Calculated properties

Compound & Symmetry & Theory & Small-sphere absorption in water over the 400–700 nm range [μm²/μm³] & Small-sphere absorption in water over the 700–1350 nm range [μm²/μm³] \\
\hline
Cu$_{2}$Au$_{6}$In & C2/m & r2SCAN & 26 & 1.4 \\
YPdGa$_{3}$ & Pnma & r2SCAN & 13 & 5.7 \\
NbVMoFe & F-43m & r2SCAN & 9.5 & 3.4 \\
LaScC & Pmmn & r²SCAN+rVV10 & 17 & 7.1 \\
NdAuPb & P6$_{3}$/mmc & r2SCAN & 16 & 5.0 \\
RhPtAg & P4/nmm & r2SCAN & 11 & 2.2 \\
Zr$_{3}$TlIn$_{2}$ & P4/mmm & r2SCAN & 13 & 6.5 \\
Sr$_{2}$Pd$_{2}$Ag & Immm & r2SCAN & 24 & 9.0 \\
ScWRu$_{2}$ & P4/mmm & r2SCAN & 8.6 & 3.6 \\
Ti$_{2}$PtCu & P4/mmm & r2SCAN & 18 & 5.0 \\
NiIr3Si2 & P-4m2 & r2SCAN & 24 & 3.2 \\
Ca$_{3}$Ag$_{2}$Au & P4/mmm & r2SCAN & 45 & 7.1 \\
Ca$_{3}$Mg$_{2}$Au$_{2}$P$_{4}$ & P-3m1 & r2SCAN & 7.7 & 2.0 \\
Ca$_{2}$IrBiN & P4/mmm & r2SCAN & 22 & 9.7 \\
CeZn & Pm-3m & r2SCAN & 19 & 5.0 \\
Mg$_{6}$ZnSb & Amm2 & r2SCAN & 7.4 & 2.1 \\
Sr$_{3}$Ag$_{4}$Si$_{2}$ & C2/m & r2SCAN & 34 & 5.4 \\
La$_{2}$Rh$_{5}$InB$_{2}$ & P4/mbm & r2SCAN & 12 & 7.7 \\
BaFeGa$_{3}$ & Pm-3m & r2SCAN & 11 & 3.4 \\
HfNiAl2 & Cmcm & r2SCAN & 14 & 4.2 \\
LaScCu10 & Pmmm, no. 47 & r2SCAN & 23 & 4.3 \\
Ti8Sn4ON3 & P-3m1 & r2SCAN & 18 & 5.7 \\
Ca2PdPt2 & Immm & r2SCAN & 17 & 5.8 \\
Th4Si3S & I4/mmm & r2SCAN & 14 & 7.2 \\